Computed values

Crystal & Space group & Case & Method & Remark & γ_surf [J/m^2] \\
\hline
HgIn2S2 & P-3m1, No. 164 & (0001) facet & r²SCAN & - & 0.03 \\
HgSb2 & P-3m1, No. 164 & (01-12) facet & r²SCAN+rVV10 & perhaps lowered by a distortion & 0.45 \\
HfZrSb & Pnma, No. 62 & (102) facet & r²SCAN & - & 1.60 \\
Na11AgAl4F24 & R3, No. 146 & (02-21) facet & r²SCAN & perhaps lowered by a distortion & 0.54 \\
Si13As9 & P2/m & (102) surface & r²SCAN & may be polar & 0.37 \\
Mo4RuSi3 & I4/mcm & (112) surface & r²SCAN & - & 2.34 \\
LiAlSi2C3 & Cmc21, No. 36 & (010) facet & r²SCAN & - & 1.82 \\
ScTaBe7 & R-3m, No. 166 & (01-12) facet & r²SCAN & - & 2.57 \\
Al4GeAs3 & P-43m, No. 215 & (110) facet & r²SCAN & - & 0.76 \\
Co3Ni4CuSi16 & R-3m & (10-14) surface, no spin & r²SCAN & - & 1.49 \\
scheelite-type PbMoO4 & - & (101) facet & r²SCAN & - & 0.32 \\
CsGa6Sb7 & P21, No. 4 & (103) facet & r²SCAN+rVV10 & - & 0.71 \\
La3RuON4 & P4/mbm & (001) surface & r²SCAN+rVV10 & perhaps lowered by a distortion & 0.69 \\
CuAu-type NiPt & - & (100) facet & r²SCAN & - & 2.22 \\
TiAuTl & F-43m, No. 216 & (311) facet & r²SCAN & may be polar & 1.25 \\
BaNiO3-type BaZrSe3 & - & (21-30) facet & r²SCAN+rVV10 & perhaps lowered by a distortion & 0.41 \\